{"formula": "SrPd5", "sg": "P6/mmm", "case": "at the lattice parameters of SrCu5", "xc": "PBEsol", "remark": "doubtful", "N(E_F) [states/eV per atom]": 0.734}